DFT results

Q: What does TASK give for Ba3GeO5 (I4/mcm)?
A: The calculated E_g^dir − E_g (TASK) is 0.00 eV.